Computed values

Task: estimate the PBEsol result for neutral O at an interstitial site in ScPd6Sb (No. 123) (vs. pure elements, 32 atoms/cell).
Answer: defect formation enthalpy ΔH_f 0.38 eV

Q: What does HSE06 give for the SrScIn (100) surface (No. 129) (4.9 Å thick layer)?
A: The valence band maximum below the vacuum level is 2.53 eV.